The (11-20) surface of TaW2MoP4 [P-6m2] (8.1 Å film) was studied in DFT-PBEsol, where its electronic density of states near the Fermi level (within about 0.2 eV) equals 0.797 states/eV per atom. Within DFT (r2SCAN), BeCd4SeS4 [P1] is found to have an orientationally averaged effective hole mass (harmonic average) of 0.387 m_e, an arithmetic mean of the Voigt and Reuss shear moduli of 22.37 GPa, a Hill-averaged Young's modulus of 60.17 GPa, a ΔE_mix vs. I-4 BeCd4Se5 and I-4 BeCd4S5 of 2.517 meV/atom, a ν_VRH of 0.345 and a longitudinal sound velocity vl (polycrystalline) of 4.465 km/s. rhombohedral BeHg3Te3S [R3m] was studied in HSE12s, where its calculated band gap Eg equals 1.1 eV. Within MVS, the (100) tetragonal MgNiSi surface [P4/nmm] (5.8 Å slab) is found to have a calculated band gap Eg of 0.0 eV. A germanium dopant on an aluminum site (site 2 of 2) in defect chalcopyrite HgAl2S4 (1 in every 16 substituted) was studied in PBEsol+D3(BJ) (remark: doubtful: it includes the strain energy of another functional's geometry), where its ΔE_sub equals 2.9 eV. A neutral Al vacancy (next to 4 P) in GaAl2P2Sb [Imm2] (30-atom cell, from the pure elements) was studied in DFT (r2SCAN), where its defect formation energy equals 4.6 eV. Within DFT (r2SCAN), the (110) cubic FeRh2In surface [Fm-3m] (4.4 Å slab) is found to have an electronic density of states near the Fermi level (within about 0.2 eV) of 0.508 states/eV per atom, a spin polarization near EF of -20.62 % and a largest on-site spin moment of 3.464 μ_B. Within MS-B86bl, the neutral fluorine self-interstitial in trigonal RbNaPtF6 [P312] (27-atom supercell, elemental reference states) (remark: doubtful: it includes the strain energy of another functional's geometry) is found to have a defect formation energy of 0.6 eV. TaRhCuGa [F-43m] was studied in WC (remark: doubtful: the gap is so narrow that the bands may be crossed or inverted), where its calculated minimum direct band gap equals 0.930 eV. Within DFT-PBEsol, monoclinic BeCd3SeTe3 [Cm] is found to have a conduction-band effective mass of 0.11 m_e. the (010) monoclinic CuGeO3 surface [P21/c] (13.5 Å slab) was studied in DFT (r2SCAN) (remark: doubtful: two programs disagree under PBEsol), where its E_surf equals 1.3 J/m2. Within PET-OMAD-S+D3(BJ) (machine-learned potential), a strontium dopant on a rubidium site in tetragonal Rb4KF5 [I4/m] (1 in every 12 substituted) is found to have a ΔE_sub of -1.5 eV. Within DFT-PBEsol, monoclinic Y2Nb3C4 [C2/m] is found to have an electronic density of states near the Fermi level (within about 0.4 eV) of 0.343 states/eV per atom. Within HISS, the (11-20) surface of Pt3Ag [R-3m] (8.3 Å film) is found to have an electronic density of states near the Fermi level (within about 0.2 eV) of 0.483 states/eV per atom. Within DFT (r2SCAN), monoclinic In2Ga2AlP4Sb [Pm] is found to have a crystal density of 4.436 g/cm³, a mean nearest-neighbour (NN) spacing of 2.436 Å, a cell parameter a of 7.072 Å, a lattice constant b of 4.065 Å, a c-axis lattice parameter of 16.89 Å and an interaxial angle β in the conventional cell of 98.30 deg. Within DFT (r2SCAN), the (110) surface of CoPt2Ni [P4/mmm] (7.5 Å film) is found to have a work function of 5.1 eV.